## Au diffusion along the Σ5 (310)[001] symmetric tilt grain boundary in fcc Rh
DFT-PBEsol results
remark: the same calculation in r2SCAN missed its lab check
ΔE for moving the solute from its most stable bulk Rh site to the segregation site (negative = downhill): -0.64 eV

## F diffusing along the Rh(111)/TiN(111) CSL interface (Ti termination), coincidence-site match of 16:13 surface cells, θ = 13.9°, TiN strain -0.4%, -0.4%
DFT-r2SCAN results
remark: this method missed its lab check; an idealized interface
ΔE for moving the solute from its most stable bulk Rh site to the segregation site (negative = downhill): -2.27 eV